crystal, space group, theory, result
rhombohedral EuSn3I8, R-3m, r2SCAN+rVV10, average net Bader charge per Eu atom 1.45 e; average net Bader charge per Sn atom 0.97 e; average net Bader charge per I atom -0.54 e
triclinic CaVP2O7, P-1, r2SCAN+U, effective mass of holes in the b direction 35 mₑ
Fr3PtO4, I4/mmm, r2SCAN, m*_DOS (electrons) 5.8 mₑ; CB effective density of states at 300 K 3.5e+20 cm⁻³; E(next same-spin CB) − E(lowest CB) 0.00 eV; hole effective mass 6.4 mₑ; hole DOS mass mdh 4.9 mₑ; Nv at 300 K 2.7e+20 cm⁻³
monoclinic Ba2CrPaS6, P2_1/c, r2SCAN, shear modulus 31.4 GPa; Young's modulus of elasticity 82.2 GPa; Poisson's ratio ν 0.31; crystal density 5.07 g/cm^3; bulk modulus B 71.7 GPa; universal anisotropy index A^U 0.22
monoclinic Fe2CoRuSb8, P2/m, r2SCAN, Vzz at the Fe nucleus -9.09 ×10²¹ V/m²; electric field gradient asymmetry η at the iron nucleus 0.86; Vzz at the Co nucleus 7.69 ×10²¹ V/m²; electric field gradient asymmetry η at the cobalt nucleus 0.84; Co quadrupolar coupling constant CQ (absolute value) 78.1 MHz; highest zero-field quadrupole resonance frequency of the Co nuclei 15.5 MHz
WTeBr9, P21/m, HSE06, maximum absolute local magnetic moment on W (atomic-sphere integration) 0.64 μ_B
tetragonal Sc3Co5B2, P4/mbm, r2SCAN, mean Bader atomic volume of scandium 9.9 Å3; mean Bader atomic volume of cobalt 14.3 Å3; mean Bader atomic volume of boron 8.6 Å3
rhombohedral KVSe2, R-3m, r2SCAN shifted to the HSE06 gap, n⊥c (λ = 589 nm) 3.05; refractive index at 589 nm for light polarized along c 2.42
orthorhombic La2Ga3Ge, Pmm2, r2SCAN, real permittivity ε′ at 633 nm -3.8; imaginary part of the relative permittivity at 633 nm 17
rhombohedral RbBa2IO6, R-3, HSE06, calculated direct gap Eg^dir 5.02 eV; calculated band-gap energy (incl. SOC) 4.66 eV; calculated spin-orbit-corrected direct band-gap energy 5.03 eV
Rb4NpF10, I4/m, r2SCAN+U, neptunium site moment 1.29 μ_B
rhombohedral CsTl2ScI6, R3, r2SCAN+rVV10, number of electrons in occupied 5p states per Cs atom 6.0; Cs 5p-band center vs. VBM (occupied states) -7.79 eV; number of electrons in occupied 6s states per Tl atom 2.0; Tl 6s-band center vs. VBM (occupied states) -4.00 eV; number of electrons in occupied 6p states per Tl atom 1.0; number of electrons in occupied 3d states per Sc atom 1.6